Computed values

## clean m-HfO2(001), intact adsorbed Ru(EtCp)2, adsorbate coverage of 0.95 per nm²
r2SCAN on r2SCAN+rVV10 geometries results
remark: the surface is metastable, as it has a lower form; partly dissociated, with a bond stretched by over 18%; a bond of the surface opens
adsorbate-induced vacuum level shift relative to the adsorbate-free surface: -1.07 eV